{"compound": "monoclinic HfO2", "space_group": "P21/c", "system": "point defect Co_Hf, charge -1, spin 2, about C1 symmetry, nucleus: Co with 5 O at 1.92 to 2.26 Å, part of the defect and with the most spin", "method": "hybrid DFT (HSE06)", "remark": "transition-metal guests' couplings missed their lab check; the orbital term is left out, and may be large", "isotropic hyperfine coupling constant of ⁵⁹Co [MHz]": -170, "⁵⁹Co anisotropic HFCC T (A_∥ = a_iso + 2T) [MHz]": 42.4}